At the r2SCAN meta-GGA level, LiYAuAl (F-43m) shows a formation energy per atom of -0.69 eV per atom.

At the DFT-LDA level, copper aluminium ditelluride (CuAlTe2) (R-3m, no. 166) shows an average DOS within approximately ±0.2 eV of the Fermi level of 0.463 states/eV per atom and an average electron speed at the Fermi level of 6.074 10⁵ m/s.

According to optB88-vdW, Ca4N2HCl (R-3m, no. 166) has a calculated band gap of 2.26 eV.

According to r2SCAN meta-GGA, KBiTi2O6 (P4mm, no. 99) (remark: without LO-TO splitting) has a highest Γ-point phonon frequency of 771 cm⁻¹.

According to r2SCAN+D3(BJ), SbAsTeSe2 (Cm, no. 8) has a ⟨d_NN⟩ for Te of 2.831 Å and a ⟨d_NN⟩ for Se of 2.543 Å.

According to r2SCAN meta-GGA, LaAuS3 (P21/m, no. 11) has a crystallographic density D_x of 5.690 g/cc, a mean nearest-neighbour distance of 2.481 Å, a lattice parameter a of 4.444 Å, a b of 7.647 Å, a cell length c of 7.634 Å and an angle between the a and c axes of the conventional cell of 103.6 deg.

According to r2SCAN+D3(BJ), V3S4Se2 (P3m1, no. 156) has a net magnetization of 0.34 μB per atom.

At the PET-OMat-S (machine-learned potential) level, ScNiCuZn (F-43m, no. 216) shows a polycrystalline longitudinal elastic wave velocity v_l of 4.683 km/s, a polycrystalline transverse sound velocity of 2.020 km/s and an elastic Debye temperature θ_D of 280.1 K.

According to MACE-MPA-0 (machine-learned potential), MgCd3SeTe3 (Pm, no. 6) (fixed MgCd3STe3 cell) has a frequency of the lowest Γ-point optical mode (negative values denote imaginary frequencies) of 23.61 cm⁻¹.

According to HISS, BeSiAs2 (Pna21) has a volume per atom of 18.7 Å^3/atom.

At the r2SCAN meta-GGA level, Ti4CuZn (P4/mmm, no. 123) shows a volume per atom of 15.6 Å^3/atom.

According to HISS, ScHgGaAl (Pmmm, no. 47) has a polycrystalline transverse sound velocity of 2.645 km/s and an elastic Debye temperature θ_D of 331.2 K.